Compound	Symmetry	Case	experiment	Functional	Remark	Result
ordered Sn<sub>0.75</sub>Ge<sub>0.25</sub>	C2/m	-	-	LDA	-	volume 24 Å³/atom
Ba2 La1 Nb1 O6	C2/m	biaxially strained by -2% in the (001) plane	-	PET-OMAD-S+D3(BJ) (machine-learned potential)	-	energy relative to the unstrained cell 5.163 meV/atom; mean in-plane stress, positive in tension -2.809 GPa
Ga1 In2 Sb3	I-4m2	-	-	PET-OMat-S (machine-learned potential)	without LO-TO splitting	highest zone-center phonon 190 cm-1
Mo1 Re1 S8 Ti2	P3m1	-	-	PBE+D3(BJ)	-	magnetic moment 0.0 μB/atom
Al1 F6 Na1 Ni1	P321	-	-	PBE+U	-	formation energy -3.2 eV/atom
ordered In<sub>0.5</sub>Ga<sub>0.5</sub>N	P-4m2	(001)-plane biaxial strain: +1%, cell clamped out of plane	-	r2SCAN+D4	-	lowest optical phonon at the zone centre (negative if imaginary) 152.2 cm⁻¹
Al1 B2 N1 P2	P3m1	-	-	PBE	-	volume 12 Å³/atom
aluminum monoxycarbide	P-6m2	9 GPa	-	SevenNet-0+D3(BJ) (machine-learned potential)	without LO-TO splitting	highest zone-center phonon 772 cm-1
WC-type tungsten mononitride	-	uniaxial strain ε = +0.8% along [1-100]	-	SevenNet-0 (machine-learned potential)	-	lowest optical phonon at the zone centre (negative if imaginary) 304.8 cm⁻¹
ordered MoS<sub>1.5</sub>Se<sub>0.5</sub>	P3m1	-	-	optB86b-vdW	doubtful: it includes the strain energy of another functional's geometry	formation energy -1.0 eV/atom
O6 Pb1 Sn1 Ti2	P4/mmm	-	-	PBE	-	volume 12 Å³/atom
FeNiB	Fmmm	-	-	optB88-vdW	-	density of states within about 0.2 eV of the Fermi level 0.819 states/eV per atom; spin polarisation near the Fermi level -12.32 %; largest spin moment on one atom 1.742 μB
Au1 H4 Li3 O4	Cm	-	-	SevenNet-l3i5 (machine-learned potential)	-	formation energy -1.2 eV/atom
aluminum nitride	P-6m2	-	-	rSCAN	-	energy relative to the wurtzite structure 888.3 meV/atom
ordered Ni<sub>3</sub>Ga<sub>0.5</sub>Al<sub>0.5</sub>	P4/mmm	biaxially strained by -2% in the (001) plane	-	PBEsol	-	calculated band gap 0.0 eV
Cd3HgZnSe5	Cm	-	-	MACE-MPA-0 (machine-learned potential)	-	shear modulus (Hill average) 14.47 GPa; Young's modulus (Hill average) 38.91 GPa; Poisson's ratio (Hill average) 0.345; longitudinal speed of sound in a polycrystal 3.266 km/s; transverse speed of sound in a polycrystal 1.590 km/s; elastic Debye temperature 173.2 K
Mo1 Si6 W2	C222	-	-	PBE	-	formation energy -0.3 eV/atom
Sn2GeSi	Pmm2	+1.5% biaxial strain in the (100) plane	-	PW91	-	density of states within about 0.2 eV of the Fermi level 0.082 states/eV per atom
Ag1 Bi1 Hg1 S3	Cc	-	-	PBEsol	-	formation energy -0.2 eV/atom
Nb1 O8 V3	Cmmm	-	-	PET-OMat-S (machine-learned potential)	-	bulk modulus 216 GPa
GaAs	P63/mmc	-	GaAs (phase not stated): Debye temperature 353 K (single crystal, 100 K, calorimetric)	GFN1-xTB (tight binding)	-	elastic Debye temperature 201.7 K
ordered Cd<sub>0.5</sub>Zn<sub>0.5</sub>O	P3m1	at the lattice parameters of MgZnO<sub>2</sub>	-	BLYP	without LO-TO splitting	highest zone-center phonon 615 cm-1
ordered Mg<sub>0.5</sub>Hg<sub>0.5</sub>S	R3m	biaxially strained by -3% in the (0001) plane	-	HSE06@PBE	-	calculated band gap 1.7 eV
B2 N1 P1	P-6m2	-	-	LDA	without LO-TO splitting	highest zone-center phonon 1375 cm-1